DFT results

## manganese ditelluride (Fd-3m, #227)
r2SCAN+rVV10 results
density of electronic states g(E) within roughly 0.4 eV on either side of the Fermi level: 0.397 states/eV per atom
maximum spin magnetic moment on a single atom: 3.623 μB
total-energy difference E − E_R-3m: 4.28 meV per atom
experimental value: MnTe2 (pyrite, Pa-3): ordered moment = 5 μB (for Mn)

## Y₆In₃O₂ (I4/mmm, #139)
r²SCAN results
density of electronic states g(E) within roughly 0.4 eV on either side of the Fermi level: 0.474 states/eV per atom
Voigt–Reuss–Hill shear modulus: 34.77 GPa
E_VRH: 89.49 GPa
c11: 111.4 GPa
c12: 57.66 GPa
c13: 45.88 GPa

## Cd₂SnHg₃Te₆ (Cm, #8), at 2 gigapascals
GGA-PBEsol results
density of electronic states g(E) within roughly 0.4 eV on either side of the Fermi level: 0.354 states/eV per atom

## HfNb2AlC2 (P63/mmc)
r²SCAN results
density of electronic states g(E) within roughly 0.4 eV on either side of the Fermi level: 0.283 states/eV per atom

## Mg₂GdCu (I4/mmm, #139), lattice fixed to that of Mg₂GdAg
HSE12s results
density of electronic states g(E) within roughly 0.4 eV on either side of the Fermi level: 0.500 states/eV per atom
maximum spin magnetic moment on a single atom: 7.444 μB

## ordered Hf₀.₇₅Zr₀.₂₅Ru (C2/m, #12)
GGA-PBEsol results
density of electronic states g(E) within roughly 0.4 eV on either side of the Fermi level: 0.305 states/eV per atom

## Pt₅Pd₇ (Cm, #8)
vdW-DF3-opt2 results
density of electronic states g(E) within roughly 0.4 eV on either side of the Fermi level: 1.609 states/eV per atom

## ScMn₂Ga₅ (I4/mmm, #139), magnetic ordering: ferromagnetic
GGA-PBEsol results
density of electronic states g(E) within roughly 0.4 eV on either side of the Fermi level: 0.427 states/eV per atom
spin polarization near the Fermi level: -12.97 %
maximum spin magnetic moment on a single atom: 2.189 μB

## Ti15Cd6Bi2As (Fmmm)
GGA-PBEsol results
density of electronic states g(E) within roughly 0.4 eV on either side of the Fermi level: 0.998 states/eV per atom
Voigt–Reuss–Hill shear modulus: 39.49 GPa
E_VRH: 106.0 GPa
Voigt-Reuss-Hill Poisson ratio ν_VRH: 0.343
polycrystalline longitudinal sound velocity: 4.703 km s⁻¹
transverse wave speed c_T in a polycrystalline solid: 2.301 km s⁻¹

## SrRh6Sn3As (P-6m2), +6.75% shear strain between [11-20] and [1-100]
v2-sregTM results
density of electronic states g(E) within roughly 0.4 eV on either side of the Fermi level: 0.457 states/eV per atom

## MnPd₅As (P4/mmm, #123), up-up-down spin configuration
LDA results
density of electronic states g(E) within roughly 0.4 eV on either side of the Fermi level: 0.424 states/eV per atom
spin polarization near the Fermi level: 12.33 %
maximum spin magnetic moment on a single atom: 4.040 μB

## TaSe₅ (Cmcm, #63), (100) biaxial strain, ε = +0.5%
HSEsol results
density of electronic states g(E) within roughly 0.4 eV on either side of the Fermi level: 0.263 states/eV per atom

## Au₇Cu₂In₂ (Immm, #71)
GGA-PBEsol results
density of electronic states g(E) within roughly 0.4 eV on either side of the Fermi level: 0.308 states/eV per atom

## Mn₂Ga₂Si (P-3m1, #164), magnetic ordering: ferromagnetic
vdW-DF2 results
density of electronic states g(E) within roughly 0.4 eV on either side of the Fermi level: 0.582 states/eV per atom
spin polarization near the Fermi level: 14.85 %
maximum spin magnetic moment on a single atom: 1.991 μB

## WMo2CrC4 (Pmm2), Pmm2 order with 67% unlike pairs
TM results
density of electronic states g(E) within roughly 0.4 eV on either side of the Fermi level: 0.253 states/eV per atom

## Ti8C2N3 (C2/m), -0.75% biaxial strain in the (001) plane
GGA-PBEsol results
density of electronic states g(E) within roughly 0.4 eV on either side of the Fermi level: 0.493 states/eV per atom
strain energy per atom: 1.752 meV per atom
average in-plane stress (σ_xx + σ_yy)/2 (tensile > 0): -3.217 GPa